Formula; Symmetry; System; Method; Remark; Isotropic ²⁹Si hyperfine coupling a [MHz]; Axial ²⁹Si hyperfine coupling b (A∥ = a + 2b) [MHz]
3C-SiC; F-43m; vacancy of Si, 3C polytype, charge +1, spin 1/2, about C2v symmetry, nucleus: Si with 4 C at 1.86 to 1.90 Å, 3.72 Å from the atom with the most spin, mean of 4 alike; r2SCAN on HSE06 geometries; "a lower, rearranged state exists; the state is in doubt; may be spin-contaminated; the isotropic part lacks core polarization"; -16.3; -0.73
diamond cubic Si; Fd-3m, cubic; Al–Cr complex (Al_Si–Cr_i), charge +1, spin 2, about Cs symmetry, nucleus: Si with 4 Si at 2.33 to 2.42 Å and 1 Cr at 2.53 Å, 2.53 Å from the atom with the most spin, mean of 2 alike; r2SCAN on HSE06 geometries; the isotropic part lacks core polarization; 7.57; 1.07
Si2N2O; Cmc21; F on O's site next to a vacancy of Si, charge -1, spin 1, about C1 symmetry, nucleus: Si with 1 O at 1.62 Å and 3 N at 1.68 to 1.74 Å, 1.68 Å from the atom with the most spin; DD-PBE0 on HSE06 geometries; the isotropic part lacks core polarization; 16.2; -1.38
β-Si3N4; P63/m; interstitial O next to interstitial O, charge -1, spin 1/2, about C1 symmetry, nucleus: Si with 4 N at 1.72 to 1.75 Å, 2.65 Å from the atom with the most spin; r2SCAN on HSE06 geometries; the isotropic part lacks core polarization; -56.7; -4.71
zinc-blende Si0.5Ge0.5; F-43m, cubic; interstitial Si, an ordered alloy, charge -1, spin 1/2, about C1 symmetry, nucleus: Si with 4 Ge at 2.40 to 2.41 Å, 2.96 Å from the atom with the most spin, mean of 2 alike; r2SCAN on HSE06 geometries; "the state is in doubt; probably depends on the cell's size; the isotropic part lacks core polarization"; -96.9; -2.33
α-quartz SiO2; P3221, trigonal; B–C complex (B_Si–C_Si), charge 0, spin 1/2, about C1 symmetry, nucleus: Si with 4 O at 1.61 to 1.62 Å, 4.08 Å from the atom with the most spin; r2SCAN on HSE06 geometries; the isotropic part lacks core polarization; -4.01; -0.77
α-Al2O3; R-3c; Si on Al's site next to a vacancy of O, charge 0, spin 1/2, about C1 symmetry, nucleus: Si with 3 O at 1.78 to 1.93 Å, part of the defect and with the most spin; PBEsol on HSE06 geometries; "this charge is never the stable one; the isotropic part lacks core polarization"; -1657; -11.9